crystal  theory  Ga-C distance (new bond in the first product) [Å]  Ga-C Mayer bond order (new bond in the first product)  Hirshfeld charge on the Ga in the first product [e]  Ga-F distance (new bond in the second product) [Å]  Ga-F Mayer bond order (new bond in the second product)  Hirshfeld charge on the Ga in the second product [e]
ligand redistribution GaF3(g) + Ga(CH3)3(g) → Ga(CH3)F2(g) + Ga(CH3)2F(g)  ωB97X-D3(BJ)  1.93  1.11  0.69  1.78  0.93  0.59